First-principles data

| compound | symmetry | system | method | remark | result |
|---|---|---|---|---|---|
| diamond cubic Si | Fd-3m | Ge on Si's site next to interstitial Na, charge +1, atom: Si with 3 Si at 2.35 to 2.43 Å, 1 Ge at 2.48 Å and 1 Na at 2.79 Å, 2.5 Å from the defect | HSE06 ΔSCF on r²SCAN geometries | such values missed their lab check; one k-point can split like atoms by about 0.3 eV; the frozen core may make Si's shifts 10 to 20% too large | core-level Si 2p binding-energy shift (relative to the perfect crystal) 0.41 eV |
| SiO₂ film on the Si(001) substrate in model 2 | - | Si atom (bonded to 2 O at 1.58 to 1.59 Å, 1 H at 1.67 Å and 1 Si at 2.34 Å; bonded to the added H; 1.1 Å into the Si from the interface) at a regular Si-Si bond with added H (charge +1; 1.9 Å into the Si from the interface) in a stack | HSE06 ΔSCF | atoms' shifts narrowly missed their lab check; one small model of the interface; the frozen core made Si's shifts 12% too large in test molecules | core-level Si 2p binding-energy shift (relative to the same atom without the defect) 1.24 eV |